monoclinic NiPdGeSi (Pm) by DFT (LDA) → mean distance d$_{avg}$ of the 10 nearest atoms from the Ni site 2.532 angstrom
monoclinic ordered NiGe$_{0.25}$Si$_{0.75}$ (Pm) by DFT-PBEsol → mean distance d$_{avg}$ of the 10 nearest atoms from the Ni site 2.486 angstrom
Ni4SiGe3 (Cm) by DFT-PBEsol → mean distance d$_{avg}$ of the 10 nearest atoms from the Ni site 2.468 angstrom